B2InN2P in I-4m2 by vdW-DF2 => effective mass of electrons 0.20 m_0
HSeTeY in Pm by GLLB-SC => effective mass of electrons 0.90 m_0